TaPt₂Be (space group P4/mmm), (102) surface
functional: r²SCAN
surface energy: 2.20 J/m2

Sc₂BiTe (space group Pbcm)
functional: r2SCAN+rVV10
formation energy: -1.13 eV/atom